Calculated properties

Formula; Space group; System; Functional; Remark; Result
Pt3Ag5; R-3m; Cd substituting for Ag (site 1 of 3), 1 in 20; DFT-LDA; -; density of states within about 0.4 eV of the Fermi level 0.429 states/eV per atom
Ca3Pt4Zn7; P-1, no. 2; Ta substitutional on Ca (Ta_Ca) (18-fold site), on 1 of 6 sublattice sites; GGA-PBEsol; -; density of states within about 0.4 eV of the Fermi level 0.399 states/eV per atom
Ti6Co2NiPd3; Cmmm; -; optB86b-vdW; doubtful: it includes the strain energy of another functional's geometry; energy of mixing from Ti2CoPd and Ti2NiPd in the P4/mmm structure 1.293 meV/atom
BaCaIr2N2; P-4m2, no. 115; neutral Ca on the Ir site (Ca_Ir), 24-site supercell; GGA-PBEsol; -; density of states within about 0.4 eV of the Fermi level 0.370 states/eV per atom
Ba3ZnNi2O6; C2, no. 5; -; HSE; -; formation energy -2.0 eV per atom
Hf2Ru6C; Fm-3m; -; GGA-PBEsol; without LO-TO splitting; highest zone-center phonon frequency 583 cm⁻¹
MgLaAg2 (10-10) surface; P63/mmc, no. 194; slab thickness = 8.3 Å; TM; -; work function 3.2 eV
B2 WMo; Pm-3m; Ta substituting for W, 1 in 16; r²SCAN; -; density of states within about 0.4 eV of the Fermi level 0.485 states/eV per atom
YBiO3; R3c; Si substituting for Bi, 1 in 6; GGA-PBEsol; -; "net spin moment of the cell 1 μB; largest spin moment on one atom 0.291 μB"
PdSiGe2P2; P1; -; HISS; doubtful; calculated band gap 0.3 eV
GdPtSi; -; (110) slab, about 7 Å thick, with gold in place of the outermost platinum; r²SCAN; -; work function 3.9 eV
Ti3Ru; Fm-3m; -; GGA-PBEsol; -; volume 15 Å³ per atom
Ca2Pd4AlGe3; P-4m2, no. 115; Pb substitutional on Al (Pb_Al), on 1 of 4 sublattice sites; SOGGA; doubtful: it includes the strain energy of another functional's geometry; substitution energy 1.2 eV
Mg2MnCl6; -; 2D sheet; GGA-PBEsol; -; electron affinity 4.4 eV
LiNbFeSn; F-43m; -; HISS; -; calculated smallest direct gap 1.901 eV
Ca2YCu2; P4/mbm; Co substituting for Cu, 1 in 12; r²SCAN; -; density of states within about 0.4 eV of the Fermi level 0.711 states/eV per atom
Sn3Si5C3Ge5; Pm, no. 6; neutral C on the Ge site (C_Ge) (site 2 of 5), 32-site supercell; r²SCAN; -; density of states within about 0.4 eV of the Fermi level 0.091 states/eV per atom
FeSi; Pm-3m, no. 221; Pt substitutional on Fe (Pt_Fe), on 1 of 16 sublattice sites; PBEsol+DMFT; -; "largest lasting moment of a d shell in the paramagnet 0.325 μB; largest instantaneous moment of a d shell 1.592 μB"
La9In3C2; P-3m1, no. 164; neutral native In interstitial (In_i), 28-site supercell; r²SCAN; -; density of states within about 0.4 eV of the Fermi level 0.752 states/eV per atom
SbSeCl; R-3m, no. 166; 2D sheet, thickness 1 layer; rVV10; -; mean electron effective mass 0.20 electron masses
SrAg6F8; R-3, no. 148; -; PBE0; -; "calculated widest gap near the Fermi level 3.028 eV; calculated gap between filled and empty levels 3.028 eV"
Zr2MoWSi2; C2/m, no. 12; -; AM05; -; density of states within about 0.4 eV of the Fermi level 0.520 states/eV per atom
Ba2Pt5Au5; Pmmm, no. 47; Cu substitutional on Au (Cu_Au) (6-fold site), on 1 of 10 sublattice sites; r²SCAN; -; density of states within about 0.4 eV of the Fermi level 0.422 states/eV per atom
HfV3C4 (11-20) surface; R-3m, no. 166; slab thickness = 6.0 Å; r2SCAN+SOC; -; work function 3.9 eV